With hybrid DFT (HSE06), we obtain for a phosphorus vacancy near the interface of Al2O3 with the In-terminated (001) surface of InP (at 8.0 Å into InP off interface 1, the cation-terminated InP (001) upper face bordering Al2O3, with bonds to 4 In) (remark: one site in one model) a net magnetic moment (spin only) in charge state +1 of 0.00 μB and a shortest distance between In atoms on opposite sides of the vacancy, charge state +1 of 3.41 Å.

With DD-PBE0 on HSE06 geometries, we obtain for La on Hf's site next to Ta on Hf's site in HfO2 (space group Pca21) (charge +1, spin 1/2, about C1 symmetry, nucleus: O with 1 O at 2.07 Å and 4 Hf at 2.19 to 2.32 Å, 2.07 Å from the atom with the most spin) (remark: a lower, rearranged state exists; the electron may be partly the host's own) an isotropic part of the ¹⁷O hyperfine tensor of -67.4 MHz, a ¹⁷O dipolar hyperfine coupling T (A∥ = a_iso + 2T) of -66.0 MHz, an e²qQ/h for ¹⁷O of -6.39 MHz and a ∫(ρ↑ − ρ↓) dV over the atom's Voronoi cell of 0.402 electrons.

With HSE06 on r2SCAN geometries, we obtain for a Ga atom (bonded to 4 O at 1.82 to 1.93 Å) (the lower in coupling of 2 such) in amorphous multicomponent oxide with In, Ga and Zn cations in a mole ratio of 1:2:1 (pristine, quenched model 7) (remark: such values missed their lab check; a learned potential made the glass) a ⁷¹Ga quadrupole coupling constant (C_Q) of -11.4 MHz.

Calculations on a Zn atom (neighbours O at 1.91, 1.98, 2.00 and 2.04 Å; nearest metal Ga at 3.11 Å; 2.27 Å from the defect) at interstitial H (charge +1; as a hydroxyl; nearest metals Zn at 2.3 Å, Ga at 2.3 Å, Zn at 2.4 Å, Ga at 2.6 Å and Ga at 2.6 Å) in amorphous ternary oxide containing gallium and zinc in a mole ratio of 1 to 1 with HSE06 ΔSCF on r2SCAN geometries (remark: not checked against measurements; a learned potential made the glass; without the cell's charged background, about 0.2 eV higher per unit of positive charge) yield a ΔBE(Zn 2p) relative to the Zn mean in the defect-free film of 0.12 eV.

With HSE06 on r2SCAN geometries, we obtain for an O atom (bonded to 2 In and 2 Zn at 1.96 to 2.24 Å) in amorphous ternary oxide containing indium and zinc in a mole ratio of 1 to 1 (pristine, quenched model 5) (remark: such values missed their lab check; a learned potential made the glass) a ¹⁷O quadrupole coupling C_Q (eQV_zz/h) of -3.54 MHz.

Calculations on a Br atom (no bond to the surface; accepting 3 H bonds from N, accepting an H bond from O) of reacted HBr (split into Br (with no bond to the surface) and H (on N)) on non-crystalline Si2N2O with 1.7 NH2, 3.4 OH and 3.4 NH terminations per nm² (at a coverage of 0.85/nm²) with r2SCAN on r2SCAN+rVV10 geometries (remark: one small patch, and a learned potential made the glass; the surface is metastable, as it has a lower form; other products may be lower) yield a ground-state Bader charge of Br of -0.74 e, a Bader charge of Br with the core hole (hole charge included) of 0.06 e and an extra electrons in the adsorbate's Bader volumes with the core hole relative to the ground state (overestimate of charge transfer) of 0.20.

Calculations on the reaction W-O + H2S → W-SH + H-O of one molecule with one W-O bond in glassy WO3 (in the final state of the reaction at W in 6-fold O coordination, cleaving a typical 1.93 Å bond to O that linked 2 W at an angle of 109°) with r2SCAN+rVV10 (remark: a learned potential made the glass; its cells are open ones, with large voids; the attacked bond doesn't fully break) yield a net Bader charge of the tungsten atom under attack of 2.90 e, a Bader charge q(O) of the leaving atom of -1.23 e, a Bader charge on the S atom of the molecule of -0.17 e and a Bader effective charge of the H atom that undergoes transfer of 0.70 e.

With rev-vdW-DF2, we obtain for an ordered monolayer of the amine C18H39N (R-NH2 → RNH2*, R = octadecyl) on bare β-Mo2N-type tetragonal W2N(001) (grafting density 5.46 molecules/nm², 1 per simulation cell) (remark: this kind of calculation missed its lab check) a monolayer height, measured from the uncoated surface's highest atom to the molecules' highest atom with H omitted of 23.2 Å.